InSbTe3 [R3m] by DFT (LDA) (remark: doubtful) -> density of states within about 0.2 eV of the Fermi level 0.203 states/eV per atom
Cr2NF [R-3m] by MACE-MPA-0 (machine-learned potential) -> elastic constant C11 55.66 GPa, elastic constant C12 38.59 GPa, elastic constant C13 6.51 GPa, elastic constant C33 248.3 GPa, elastic constant C44 0.44 GPa
CdTl2SnSb4 (cadmium thallium tin antimonide) [Cm] by DFT-PBEsol -> volume 35.5 Å³/atom
Al4AsP3 [P-43m] by DFT-PBE -> lowest optical phonon at the zone centre (negative if imaginary) 120.5 cm⁻¹, mean electronic relative permittivity 8.457, long-wavelength refractive index (mean over directions) 2.908, birefringence (extraordinary less ordinary index) 0.000